{"formula": "TiPtPd", "sg": "Pnma", "case": "point defect Ti_Pd⁰, 24-atom cell, from the pure elements", "xc": "HSE", "remark": "doubtful: it includes the strain energy of another functional's geometry", "formation enthalpy [eV]": 0.53}
{"formula": "LiSc2TaO6", "sg": "R3", "case": "point defect v_Sc⁰ (site 2 of 2), 70-atom cell, from the pure elements", "xc": "GGA-PBEsol", "remark": "doubtful", "formation enthalpy [eV]": 13.91}
{"formula": "LaNiCu11", "sg": "P-1", "case": "point defect v_Cu⁰ (next to 8 Cu and 2 Ni), 26-atom cell, from the pure elements", "xc": "r²SCAN", "formation enthalpy [eV]": 1.25}
{"formula": "Ca3RhZn3", "sg": "P-1", "case": "point defect v_Zn⁰ (7-fold site), 28-atom cell, from the pure elements", "xc": "r²SCAN", "formation enthalpy [eV]": 0.66}
{"formula": "ordered Ba0.75Ca0.25", "sg": "P4/mmm", "case": "point defect Ne_i⁰, 32-atom cell, Ca-rich", "xc": "SG4", "remark": "doubtful: it includes the strain energy of another functional's geometry", "formation enthalpy [eV]": 0.99}
{"formula": "Y8Pt3PSe4", "sg": "R-3m", "case": "point defect v_Y⁰ (next to 1 P, 2 Pt and 3 Se), 32-atom cell, from the pure elements", "xc": "r2SCAN+SOC", "remark": "doubtful: it includes the strain energy of another functional's geometry", "formation enthalpy [eV]": 3.13}
{"formula": "SrCa2Cu2", "sg": "Cc", "case": "point defect v_Ca⁰ (3-fold site), 30-atom cell, from the pure elements", "xc": "PET-MAD-S 1.6 (machine-learned potential)", "formation enthalpy [eV]": 1.30}
{"formula": "ZrSn4S4Se6", "sg": "P3m1", "case": "neutral S vacancy (site 3 of 4), 45-atom cell, from the pure elements", "xc": "mBEEF", "remark": "doubtful: it includes the strain energy of another functional's geometry", "formation enthalpy [eV]": 1.29}
{"formula": "ZrPd6Zn", "sg": "P4/mmm", "case": "point defect Zn_Pd⁰ (site 2 of 2), 32-atom cell, from the pure elements", "xc": "r2SCAN+rVV10", "formation enthalpy [eV]": -0.51}
{"formula": "Mg6IrBi2", "sg": "P31m", "case": "point defect v_Mg⁰ (8-fold site), 27-atom cell, from the pure elements", "xc": "mBEEF", "remark": "doubtful: it includes the strain energy of another functional's geometry", "formation enthalpy [eV]": 1.35}
{"formula": "monoclinic trisodium hexafluoroaluminate", "case": "point defect v_Na⁰ (8-fold site), 40-atom cell, from the pure elements", "xc": "GGA-PBEsol", "formation enthalpy [eV]": 6.45}
{"formula": "BaPbOsO6", "sg": "P312", "case": "point defect O_i⁰, 27-atom cell, from the pure elements", "xc": "HSE", "remark": "doubtful: it includes the strain energy of another functional's geometry", "formation enthalpy [eV]": 0.61}
{"formula": "Sr2Zn3Ga4Ge", "sg": "P-4m2", "case": "neutral Sr-on-Zn antisite (4-fold site), 30-atom cell, from the pure elements", "xc": "r²SCAN", "formation enthalpy [eV]": 1.10}
{"formula": "Mo3Co2PtAl2", "sg": "Pm", "case": "neutral Al vacancy (12-fold site), 32-atom cell, from the pure elements", "xc": "r²SCAN", "remark": "doubtful", "formation enthalpy [eV]": 1.20}
{"formula": "Pd5AuCu2", "sg": "I4/mmm", "case": "point defect N_i⁰, 32-atom cell, from the pure elements", "xc": "PET-OMat-S (machine-learned potential)", "formation enthalpy [eV]": 1.59}
{"formula": "WPt6In", "sg": "P4/mmm", "case": "neutral W-on-In antisite, 32-atom cell, from the pure elements", "xc": "SevenNet-0 (machine-learned potential)", "formation enthalpy [eV]": 0.66}
{"formula": "W4Ir5Zn", "sg": "P4/mmm", "case": "point defect C_i⁰, 40-atom cell, from the pure elements", "xc": "MACE-MPA-0 (machine-learned potential)", "formation enthalpy [eV]": 0.64}
{"formula": "SrMgZn2Ge2", "sg": "P-3m1", "case": "point defect v_Ge⁰, 24-atom cell, from the pure elements", "xc": "SOGGA", "formation enthalpy [eV]": 1.47}
{"formula": "ordered TiNiCuIn0.5Al0.5", "sg": "P-4m2", "case": "point defect v_Ti⁰ (8-fold site), 32-atom cell, from the pure elements", "xc": "r2SCAN+rVV10", "formation enthalpy [eV]": 2.02}
{"formula": "ZrSn3S5Se3", "sg": "P3m1", "case": "neutral S vacancy (site 1 of 5), 36-atom cell, from the pure elements", "xc": "r2SCAN+D3(BJ)", "formation enthalpy [eV]": 1.78}
{"formula": "Fr2KCdF6", "sg": "I4/m", "case": "point defect v_F⁰ (site 1 of 2), 30-atom cell, from the pure elements", "xc": "r2SCAN+SOC", "remark": "doubtful: it includes the strain energy of another functional's geometry", "formation enthalpy [eV]": 0.72}
{"formula": "Ga5AlPAs5", "sg": "Cm", "case": "point defect v_As⁰ (site 3 of 5), 36-atom cell, from the pure elements", "xc": "r2SCAN+D4", "remark": "doubtful: it includes the strain energy of another functional's geometry", "formation enthalpy [eV]": 4.01}
{"formula": "Y12Ni6Sn", "sg": "Im-3", "case": "neutral Y vacancy, 38-atom cell, from the pure elements", "xc": "HSE", "remark": "doubtful: it includes the strain energy of another functional's geometry", "formation enthalpy [eV]": 2.77}
{"formula": "KSrNb2O6F", "sg": "Immm", "case": "point defect v_O⁰ (site 2 of 4), 44-atom cell, from the pure elements", "xc": "GGA-PBEsol", "remark": "doubtful", "formation enthalpy [eV]": 5.77}
{"formula": "Ba2S", "sg": "P4/nmm", "case": "point defect v_Ba⁰ (5-fold site), 24-atom cell, S-rich", "xc": "LDA", "remark": "doubtful: it includes the strain energy of another functional's geometry", "formation enthalpy [eV]": 0.35}
{"formula": "Pb7SnS8", "sg": "P4/mmm", "case": "point defect S_Pb⁰ (site 4 of 4), 32-atom cell, from the pure elements", "xc": "r²SCAN", "remark": "doubtful: the cell's symmetry or starting geometry may have kept it from a lower structure", "formation enthalpy [eV]": 4.19}
{"formula": "Mg7Sb", "sg": "P-6m2", "case": "point defect Mg_Sb⁰, 48-atom cell, Mg-rich", "xc": "vdW-DF-cx", "remark": "doubtful: it includes the strain energy of another functional's geometry", "formation enthalpy [eV]": 0.11}
{"formula": "ordered In0.5Ga0.5S0.5Te0.5", "case": "point defect Te_S⁰ in a sheet, 36-atom cell, from the pure elements", "xc": "GGA-PBEsol", "formation enthalpy [eV]": 0.50}
{"formula": "Hf2IrAl3", "sg": "R-3m", "case": "point defect Hf_Ir⁰, 24-atom cell, from the pure elements", "xc": "LDA", "formation enthalpy [eV]": 2.87}
{"formula": "Au8Cu", "sg": "I4/mmm", "case": "neutral O interstitial, 27-atom cell, Cu-rich", "xc": "GGA-PBEsol", "formation enthalpy [eV]": 1.33}
{"formula": "MgCd2Zn4O7", "sg": "Cm", "case": "point defect v_O⁰ (site 4 of 7), 42-atom cell, from the pure elements", "xc": "BEEF-vdW", "remark": "doubtful: it includes the strain energy of another functional's geometry", "formation enthalpy [eV]": 3.63}
{"formula": "Nb2RuIr9", "sg": "P4/mmm", "case": "point defect v_Nb⁰, 48-atom cell, from the pure elements", "xc": "HSE", "remark": "doubtful: it includes the strain energy of another functional's geometry", "formation enthalpy [eV]": 4.52}